Calculated properties

V3FePt12 (space group P4/mmm) was studied in PBEsol, where its lattice constant a equals 3.864 Å and its lattice constant c equals 15.48 Å.

Within r²SCAN, Ti substituting for Cr in AlB2-type CrB2 (space group P6/mmm) (1 in 8) is found to have a lattice constant a of 2.984 Å, a lattice constant c of 3.082 Å, a mean distance from the doped site to its 12 nearest neighbours of 2.329 Å and a change in volume per atom of 1.182 %.

Within r²SCAN, a Lu substitutional on Nb in A15 Nb3Ir (8.33% Lu) is found to have a lattice constant a of 5.178 Å, a mean distance from the doped site to its 14 nearest neighbours of 3.033 Å and a change in volume per atom of 1.690 %.

A Mn substitutional on Co in FeCoNi2B2 (space group #8) (1 in 6) was studied in r²SCAN, where its lattice constant a equals 7.048 Å, its lattice constant b equals 4.190 Å, its lattice constant c equals 5.025 Å, its mean distance from the doped site to its 15 nearest neighbours equals 2.489 Å and its change in volume per atom equals 0.624 %.

Within r²SCAN, Si substituting for In (site 3 of 3) in In6AlP7 (space group C2) (1 in 12) is found to have a lattice constant a of 13.03 Å, a lattice constant b of 5.796 Å, a lattice constant c of 9.190 Å, a mean distance from the doped site to its 4 nearest neighbours of 2.307 Å and a change in volume per atom of -1.454 %.

LaPt2Ga (space group #194) was studied in r²SCAN, where its lattice constant a equals 4.393 Å, its lattice constant c equals 9.939 Å, its density equals 11.97 g/cm³, its mean distance to the nearest neighbour equals 2.747 Å and its shortest distance between two atoms equals 2.620 Å.

Within r²SCAN, a Pd substitutional on Ni in CoNi2Au3Sn6 (space group #12) (16.7% Pd) is found to have a lattice constant a of 12.80 Å, a lattice constant b of 4.134 Å, a lattice constant c of 8.925 Å, a mean distance from the doped site to its 8 nearest neighbours of 2.716 Å and a change in volume per atom of 1.110 %.

Within r²SCAN, ZrW2MoN2 (space group #99) is found to have a lattice constant a of 3.034 Å and a lattice constant c of 8.413 Å.